At the r2SCAN on r2SCAN+rVV10 geometries level, a C atom (in CO; bonded to O, and to 3 Pt of the surface; one of 2 alike) of the adsorbed product of the step Co(C5H5)(CO)* → Co(C5H5)* + CO* (earlier: CoCp(CO)2 dissociates at its bond to CO) on adsorbate-free Pt(111) (adsorption density 0.94 nm⁻²) (remark: the program warned about the relaxation's electronic state; the product may have lower forms) shows a Q_Bader of C (ground state) of 0.88 e, a C Bader charge (core-hole state, incl. hole charge) of 0.12 e, a Bader electrons gained by the adsorbate upon core-hole creation (overestimates the charge transfer) of 1.20 and a range of initial-state C 1s core-level shifts among like atoms (max − min) of 0.09 eV.
At the r2SCAN on r2SCAN+rVV10 geometries level, a C atom (bonded to 2 H, N and C; C-N 1.50 Å, C-C 1.52 Å; one of 2 alike) of intact adsorbed Hf(NEtMe)4 on bare Si(100), with buckled dimers (p(2×2)) (coverage 0.42 per nm²) shows a Q_Bader of C (ground state) of 0.32 e, a C Bader charge (core-hole state, incl. hole charge) of -0.78 e and a Bader electrons gained by the adsorbate upon core-hole creation (overestimates the charge transfer) of 0.20.
At the r2SCAN on r2SCAN+rVV10 geometries level, a surface C atom (bonded to H and 3 Si; level with the adsorbate-free surface's top heavy atom) beside reacted HCl (split into Cl (on Si) and H (on C)) on unterminated 4H-SiC(112̄0) surface (adsorption density 0.93 nm⁻²) (remark: other products may be lower) shows a Q_Bader of C (ground state) of -2.15 e and a C Bader charge (core-hole state, incl. hole charge) of -2.08 e.
At the r2SCAN on r2SCAN+rVV10 geometries level, a surface C atom (bonded to 3 H, and to N of the adsorbate; 0.8 Å above the adsorbate-free surface's top heavy atom) beside reacted NH3 (split into CH5N (with CH3 from the slab, with no bond to the surface) and H (on O)) on low-cristobalite SiO₂(101) covered with OCH₃ at an areal density of 4.9 nm⁻² (adsorption density 0.61 nm⁻²) (remark: other products may be lower) shows a Q_Bader of C (ground state) of 0.45 e and a C Bader charge (core-hole state, incl. hole charge) of -0.73 e.
At the r2SCAN on r2SCAN+rVV10 geometries level, a C atom (in C9H24HfN3; bonded to 3 H and N; one of 3 alike) of the adsorbed product of the step O-H* + Hf(NEtMe)4 → O-Hf(NEtMe)3* + HNEtMe on hydroxylated hexagonal La2O3(0001), with 10.0 OH per nm² (coverage 0.83 per nm²) (remark: one of several forms of this termination; the surface is metastable, as it has a lower form; the product may have lower forms; a little less sure, as it converged slowly) shows a C Bader charge (core-hole state, incl. hole charge) of -0.76 e and a Bader electrons gained by the adsorbate upon core-hole creation (overestimates the charge transfer) of 0.12.
At the r2SCAN on r2SCAN+rVV10 geometries level, a C atom (in C8H19N2Si; bonded to N and 3 C; one of 2 alike) of reacted SiH2(NHtBu)2 (split into C8H19N2Si (on N and Si), H (on Si) and 2 × H (on N)) on clean β-Si₃N₄(0001) surface (adsorption density 0.67 nm⁻²) (remark: the surface is metastable, as it has a lower form; other products may be lower) shows a Q_Bader of C (ground state) of 0.45 e, a C Bader charge (core-hole state, incl. hole charge) of -0.68 e, a Bader electrons gained by the adsorbate upon core-hole creation (overestimates the charge transfer) of 0.17 and a range of initial-state C 1s core-level shifts among like atoms (max − min) of 0.22 eV.
At the r2SCAN on r2SCAN+rVV10 geometries level, a C atom (in C5H7O2; bonded to H and 2 C) of reacted acetylacetone (enol) (split into C5H7O2 (on Hf) and H (on O)) on hydroxylated (1̄11) facet of m-HfO₂ bearing 2.3 terminal and 2.3 bridging OH groups plus 2.3 adsorbed H₂O per nm² (adsorption density 0.76 nm⁻²) (remark: other products may be lower) shows a Q_Bader of C (ground state) of 0.03 e, a C Bader charge (core-hole state, incl. hole charge) of -1.26 e and a Bader electrons gained by the adsorbate upon core-hole creation (overestimates the charge transfer) of 0.13.
According to r²SCAN, the C–Ti complex (C_O–Ti_Zr) in monoclinic ZrO₂ (charge +2, on the O site with 3 Zr at 2.05 to 2.16 Å, atom: C with 2 O at 1.47 to 1.49 Å, 1 Ti at 1.98 Å and 2 Zr at 2.43 to 2.79 Å, part of the defect) has a QTAIM atomic charge of C in the ground state of 0.17 e.
At the r2SCAN on r2SCAN+rVV10 geometries level, a C atom (bonded to H and 2 C; one of 4 alike) of intact adsorbed ZrCp(NMe2)3 on adsorbate-free CoSi₂(111) cut to expose an intact Si-Co-Si sandwich layer (adsorption density 0.91 nm⁻²) (remark: partly dissociated, with a bond stretched by over 18%) shows a Q_Bader of C (ground state) of -0.13 e and a range of initial-state C 1s core-level shifts among like atoms (max − min) of 0.18 eV.
At the r2SCAN on r2SCAN+rVV10 geometries level, a C atom (bonded to 2 H and C, and to Ge of the surface; one of 2 alike) of intact adsorbed C2H4 on clean Ge(100)-p(2×2) surface with asymmetric dimers (adsorption density 0.78 nm⁻²) shows a Q_Bader of C (ground state) of -0.32 e, a C Bader charge (core-hole state, incl. hole charge) of -1.19 e, a Bader electrons gained by the adsorbate upon core-hole creation (overestimates the charge transfer) of 0.60 and a range of initial-state C 1s core-level shifts among like atoms (max − min) of 0.09 eV.
At the r2SCAN on r2SCAN+rVV10 geometries level, a C atom (in C6H14N; bonded to 3 H and C; one of 4 alike) of the adsorbed product of the step SiH3* → SiH2* + H* (earlier: SiH3(NiPr2) dissociates at its bond to NiPr2) on clean wz-ZnO(101̄0) surface (adsorption density 0.75 nm⁻²) (remark: the product may have lower forms) shows a Q_Bader of C (ground state) of -0.01 e, a C Bader charge (core-hole state, incl. hole charge) of -1.12 e, a Bader electrons gained by the adsorbate upon core-hole creation (overestimates the charge transfer) of 0.19 and a range of initial-state C 1s core-level shifts among like atoms (max − min) of 0.28 eV.
At the r2SCAN on r2SCAN+rVV10 geometries level, a C atom (bonded to 3 H and N; one of 8 alike) of intact adsorbed Ti(NMe2)4 on adsorbate-free Al(111) (adsorption density 0.91 nm⁻²) (remark: partly dissociated, with a bond stretched by over 18%) shows a Q_Bader of C (ground state) of 0.29 e, a C Bader charge (core-hole state, incl. hole charge) of -0.80 e, a Bader electrons gained by the adsorbate upon core-hole creation (overestimates the charge transfer) of 0.55 and a range of initial-state C 1s core-level shifts among like atoms (max − min) of 0.42 eV.
According to r²SCAN, one carbon atom introduced into the amorphous Ta₇₅Si₂₅ structure (single model cell, deepest site, distances to Ta of 2.15, 2.16, 2.17, 2.18, 2.28, 2.36 Å) (remark: a most stable site has a host atom moved to another place, and a lower one may have been missed; a learned potential made the glass) has a Bader charge QB of carbon of -1.88 e, a C partial volume (approx.) of 3.5 Å^3 and a largest displacement of any host atom (here Si) of 1.77 angstrom.
According to r2SCAN on r2SCAN+rVV10 geometries, a C atom (in C5HF4O2; bonded to H and 2 C, and to 2 Ti of the surface) of reacted hexafluoroacetylacetone (enol) (split into C5HF4O2 (on Ti), 2 × F (on Ti) and H (on Ti)) on bare Ti(0001) (coverage 0.84 per nm²) (remark: other products may be lower) has a Q_Bader of C (ground state) of -0.27 e, a C Bader charge (core-hole state, incl. hole charge) of -1.14 e and a Bader electrons gained by the adsorbate upon core-hole creation (overestimates the charge transfer) of 0.57.
According to r2SCAN on r2SCAN+rVV10 geometries, a C atom (bonded to 3 H and C) of intact adsorbed Pt(MeCp)Me3 on bare cubic TaN(100), distorted (coverage 0.65 per nm²) (remark: the thin slab distorts; the surface is metastable, as it has a lower form; partly dissociated, with a bond stretched by over 18%; the hole is probably overscreened in this small cell) has a C Bader charge (core-hole state, incl. hole charge) of -1.13 e and a Bader electrons gained by the adsorbate upon core-hole creation (overestimates the charge transfer) of 0.43.
At the r2SCAN on r2SCAN+rVV10 geometries level, a C atom (in C2H5; bonded to 3 H and C) of reacted ZnEt2 (split into C2H5Zn (on Ge and O) and C2H5 (on Si)) on Si0.5Ge0.5(100), with OH on each dimer's Si and H on its Ge, on alternate sides of the row (coverage 0.82 per nm²) (remark: one random arrangement of the alloy; other products may be lower) shows a Q_Bader of C (ground state) of 0.04 e, a C Bader charge (core-hole state, incl. hole charge) of -1.10 e and a Bader electrons gained by the adsorbate upon core-hole creation (overestimates the charge transfer) of 0.16.
At the r2SCAN on r2SCAN+rVV10 geometries level, a C atom (bonded to 3 F and C; one of 2 alike) of intact adsorbed hexafluoroacetylacetone (enol) on bare In0.5Ga0.5As(110) (coverage 0.69 per nm²) (remark: the alloy is an ordered stand-in) shows a Q_Bader of C (ground state) of 1.85 e and a range of initial-state C 1s core-level shifts among like atoms (max − min) of 0.18 eV.
At the r2SCAN on r2SCAN+rVV10 geometries level, a C atom (in C2H5; bonded to 2 H and C, and to 2 Ru of the surface) of reacted ZnEt2 (split into C2H5Zn (on Ru) and C2H5 (on Ru)) on Ru(0001)-p(2×2)-O (θ = 1/4, hcp sites) (adsorption density 0.57 nm⁻²) (remark: other products may be lower) shows a Q_Bader of C (ground state) of -0.25 e, a C Bader charge (core-hole state, incl. hole charge) of -1.10 e and a Bader electrons gained by the adsorbate upon core-hole creation (overestimates the charge transfer) of 0.72.
According to r2SCAN on r2SCAN+rVV10 geometries, a C atom (in C14H20HfO; bonded to 3 C, and to Mo of the surface) of reacted Hf(MeCp)2Me(OMe) (rearranged) on bare Mo(110) (coverage 0.65 per nm²) (remark: other products may be lower) has a Q_Bader of C (ground state) of -0.19 e, a C Bader charge (core-hole state, incl. hole charge) of -1.19 e and a Bader electrons gained by the adsorbate upon core-hole creation (overestimates the charge transfer) of 0.90.
At the r2SCAN on r2SCAN+rVV10 geometries level, a C atom (in C9H21O3Ti; bonded to 3 H and C; one of 6 alike) of the adsorbed product of the step O-H* + Ti(OiPr)4 → O-Ti(OiPr)3* + iPrOH on bixbyite (Ia-3) In₂O₃ with a hydroxylated (111) face carrying bridging OH at an areal density of 3.4 nm⁻² (adsorption density 0.56 nm⁻²) (remark: the product may have lower forms) shows a Q_Bader of C (ground state) of 0.04 e, a C Bader charge (core-hole state, incl. hole charge) of -1.09 e, a Bader electrons gained by the adsorbate upon core-hole creation (overestimates the charge transfer) of 0.13 and a range of initial-state C 1s core-level shifts among like atoms (max − min) of 0.50 eV.
According to r2SCAN on r2SCAN+rVV10 geometries, a C atom (bonded to 3 H and N; one of 8 alike) of intact adsorbed Hf(NMe2)4 on bare (010) surface of NiSi (space group Pnma, b < a and b < c) (adsorption density 0.44 nm⁻²) (remark: the thin slab distorts; the surface is metastable, as it has a lower form; partly dissociated, with a bond stretched by over 18%) has a Q_Bader of C (ground state) of 0.35 e and a range of initial-state C 1s core-level shifts among like atoms (max − min) of 0.53 eV.
At the r2SCAN on r2SCAN+rVV10 geometries level, a C atom (bonded to O and W; one of 5 alike) of intact adsorbed W(CO)6 on clean GaN(101̄0) surface (adsorption density 1.01 nm⁻²) (remark: at best metastable, as a reacted form is lower) shows a Q_Bader of C (ground state) of 0.70 e and a range of initial-state C 1s core-level shifts among like atoms (max − min) of 0.38 eV.
At the r2SCAN on r2SCAN+rVV10 geometries level, a C atom (bonded to 3 H and Si; one of 3 alike) of intact adsorbed SiMe3(OMe) on bare anatase-phase TiO₂ (101) substrate (adsorption density 0.86 nm⁻²) shows a Q_Bader of C (ground state) of -0.68 e, a C Bader charge (core-hole state, incl. hole charge) of -1.40 e, a Bader electrons gained by the adsorbate upon core-hole creation (overestimates the charge transfer) of 0.07 and a range of initial-state C 1s core-level shifts among like atoms (max − min) of 0.22 eV.
At the r2SCAN on r2SCAN+rVV10 geometries level, a C atom (in C4H10Ga; bonded to 2 H, C and Ga; C-C 1.54 Å, C-Ga 1.97 Å) of the adsorbed product of the step O-H* + GaEt3 → O-GaEt2* + C2H6 on (010)-oriented β-Ga₂O₃ with a hydroxylated surface (terminal OH: 5.8 × 10¹⁴ cm⁻², bridging OH: 5.8 × 10¹⁴ cm⁻²) (adsorption density 0.73 nm⁻²) (remark: the product may have lower forms) shows a Q_Bader of C (ground state) of -0.35 e, a C Bader charge (core-hole state, incl. hole charge) of -1.18 e and a Bader electrons gained by the adsorbate upon core-hole creation (overestimates the charge transfer) of 0.17.